Computed values

ScNiGa2 (space group Cmcm) | DFT (r2SCAN) | C11: 215 GPa | C12: 65.8 GPa | C13: 111 GPa | C22: 201 GPa | C23: 65.3 GPa | C33: 181 GPa